DFT results

At the DFT-LDA level, anatase TiO2 with 1 Ti replaced by Zr in a supercell of 8 formula units ((101) film at -2% biaxial strain, space group Cm, the ideal anatase cell's axes) (remark: the same calculation in PBEsol on the r2SCAN+rVV10 structure missed its lab check) shows an optical permittivity along a of 6.35, an optical permittivity along b of 6.69 and an optical permittivity along c of 5.89.
According to DD-PBE0 on HSE06 geometries, a vacancy of N in beta-Si3N4 in P63/m (charge 0, spin 1/2, on the N site with 3 Si at a mean 1.73 Å, about Cs symmetry, nucleus: N with 3 Si at 1.72 to 1.75 Å, 4.59 Å from the atom with the most spin) has an isotropic ¹⁴N hyperfine coupling a of 19.8 MHz, an axial ¹⁴N hyperfine coupling b (A∥ = a + 2b) of 2.86 MHz, a quadrupole coupling eQVzz/h of ¹⁴N of -2.25 MHz and a net spin on the atom (in its Voronoi cell) of 0.058 electrons.